Computed values

anhydrite III (CaSO4) (P6222) (600 K) was studied in r²SCAN, where its frequency below which heat is carried in 100 nm grains (50%) equals 63 cm-1 and its frequency below which heat is carried in 100 nm grains (90%) equals 210 cm-1.